Computed values

SrW6S8 [R-3]; DFT-r2SCAN; main component Vzz of the EFG tensor at Sr: -7.84 ×10²¹ V/m²; quadrupole asymmetry parameter for strontium: 0.00; Sr quadrupolar coupling constant CQ (absolute value): 57.8 MHz; max. NQR freq. (Sr): 9.64 MHz; main component Vzz of the EFG tensor at W: -7.59 ×10²¹ V/m²; quadrupole asymmetry parameter for tungsten: 0.78
C9H13ClN2O5 [P-1]; r2SCAN+rVV10; effective mass of electrons: 17.00 mₑ
WAlB4 [Immm]; DFT-r2SCAN; Bader partial charge averaged over W sites: 0.97 e; Bader partial charge averaged over Al sites: 2.40 e; Bader partial charge averaged over B sites: -0.84 e
Sr3Mg4Pt4 [Immm]; DFT-r2SCAN; ratio of absorption cross-section to particle volume for a small sphere suspended in water at wavelengths of 400 to 700 nm: 23 μm²/μm³; ratio of absorption cross-section to particle volume for a small sphere suspended in water at wavelengths of 700 to 1350 nm: 5.9 μm²/μm³
Ba8NSe3S3 [R-3m]; r2SCAN+rVV10; Bader partial charge averaged over Ba sites: 1.38 e; Bader partial charge averaged over N sites: -1.88 e; Bader partial charge averaged over Se sites: -1.44 e; Bader partial charge averaged over S sites: -1.48 e
C16H12N4O22Rb2U [P-1]; r2SCAN+U; main component Vzz of the EFG tensor at Rb: -6.22 ×10²¹ V/m²; quadrupole asymmetry parameter for rubidium: 0.44; Rb quadrupolar coupling constant CQ (absolute value): 20.1 MHz; max. NQR freq. (Rb): 10.3 MHz; main component Vzz of the EFG tensor at U: 106 ×10²¹ V/m²; quadrupole asymmetry parameter for uranium: 0.21
C14H24AuKN2O6S2 [P-1]; DFT-HSE06; theoretical minimum vertical gap between the valence and conduction bands: 4.81 eV; theoretical Eg^SOC: 4.74 eV; theoretical minimum vertical band gap in the presence of SOC: 4.77 eV
Ta10Ge6C [P-31m]; DFT-r2SCAN; R(450 nm): 48 %; R(550 nm): 56 %; R(633 nm): 56 %; R(650 nm): 56 %
Zr4CuSb7 [P4bm]; DFT-r2SCAN; number of 4d electrons per zirconium atom in filled states: 3.2; occupied Zr 4d band center relative to the Fermi level: -2.20 eV; number of 3d electrons per copper atom in filled states: 9.7; occupied Cu 3d band center relative to the Fermi level: -3.41 eV; number of 5s electrons per antimony atom in filled states: 1.6; occupied Sb 5s band center relative to the Fermi level: -9.53 eV
TlMoO2F3 [Imma]; r2SCAN+rVV10; atomic volume: 16.0 Å³/atom
Hg3PuTe2F6 [C2/m]; DFT-HSE06; theoretical minimum vertical gap between the valence and conduction bands: 2.38 eV
Pd2MnAl [P4/mmm]; DFT-r2SCAN; atomic volume: 14.5 Å³/atom
Ti2PdCu [P4/mmm]; DFT-r2SCAN; Bader volume averaged over Ti sites: 11.2 Å^3; Bader volume averaged over Pd sites: 20.8 Å^3; Bader volume averaged over Cu sites: 16.1 Å^3
LaYSb [P4/nmm]; r2SCAN+rVV10; interband part of Im ε(ω) at a photon energy of 0.5 eV: 17; interband part of Im ε(ω) at a photon energy of 0.75 eV: 20; interband part of Im ε(ω) at a photon energy of 1 eV: 22; interband part of Im ε(ω) at a photon energy of 1.25 eV: 17; interband part of Im ε(ω) at a photon energy of 1.5 eV: 13; interband part of Im ε(ω) at a photon energy of 2 eV: 11
BaZn9Al4 [I4/mcm]; DFT-r2SCAN; enthalpy of formation: -0.15 eV atom⁻¹
Zn6P5 [R-3c]; DFT-r2SCAN; color coordinate L*: 67; a* value: -4; CIE 1976 b* coordinate: -10; chroma in the CIE L*a*b* colour space: 10